- Pnma Co2Si(101)/P-3m1 CaMg2Bi2(10-11) junction: r2SCAN+rVV10 (remark: this method failed a lab check: work of separation) work of separation 1.90 J/m²
- Pt3Zn/O-terminated diamond(001) stack: r2SCAN with HSE06 band edges (remark: this method failed its lab check) electron barrier 2.35 eV, hole barrier 2.94 eV